formula	system	theory	remark	electric quadrupole coupling constant C_Q of the O-17 nucleus [MHz]
a-InGaZnO₄ at a low density of 5.53 g/cm³	O atom (bonded to 1 In and 2 Ga at 1.84 to 2.20 Å), melt-quench model no. 8, without defects	r2SCAN with semicore states	such values missed their lab check; a learned potential made the glass	5.84